First-principles data

r2SCAN+rVV10 run on DyB2C (P42/mbc, #135), partner: Al(111) finished: adhesion energy per unit area on Al(111) calculated with r2SCAN+rVV10 = 2.45 J/m^2, Wad/W_coh with Al(111) (r²SCAN+rVV10) = 1.12